Calculated properties

Rb2CrSnCl6 (space group I4/mmm) / r2SCAN+U+rVV10 / volume 28.7 Å³/atom